| Compound | System | Functional | Remark | Result |
|---|---|---|---|---|
| native oxide of Co metal (wurtzite CoO(0001) model, 5.7 bridging OH groups per nm²) | reaction C4H9S* + H2O → BuSH + OH* at a full inhibitor layer of butanethiol (bound by BuSH + OH* → C4H9S* + H2O; 5.7 per nm²), cell footprint 1.40 nm² | r2SCAN+rVV10 | - | H–S separation at the saddle point for the bond that forms 1.48 angstrom; O–Co separation at the saddle point for the bond that forms 1.97 angstrom; d_TS(O–H) of the bond cleaved in the reaction 1.40 angstrom; S-Co interatomic distance at the TS geometry (shorter of two bonds broken in the reaction) 2.36 angstrom; longer of the two scissile S–Co bond lengths in the TS geometry 3.55 angstrom; lower limit of the transition-state imaginary frequency 383 cm-1 |
| amorphous MoO3 with 4.1 OH per nm² (a model of molybdenum's native oxide) | reaction C4H9S* + H2 → BuSH + H* at a full inhibitor layer of butanethiol (bound by BuSH + OH* → C4H9S* + H2O; 4.1 per nm²), 1.46 nm² cell | r2SCAN+rVV10 | one patch of a glass that a learned potential made | H–S separation at the saddle point for the bond that forms 1.89 angstrom; H–Mo separation at the saddle point for the bond that forms 2.06 angstrom; H-H separation in the transition state, bond broken in the reaction 0.83 angstrom; S-Mo interatomic distance at the TS geometry (shorter of two bonds broken in the reaction) 2.60 angstrom; longer of the two scissile S–Mo bond lengths in the TS geometry 3.82 angstrom; lower limit of the transition-state imaginary frequency 205 cm-1 |